Calculations on In2CaSrBaSb4 (space group P21/m, No. 11) ((2+2) SL) with r2SCAN yield an average distance d_avg from Ba to the 7 nearest atoms of 3.630 Å and an average distance d_avg from Sr to the 7 nearest atoms of 3.543 Å.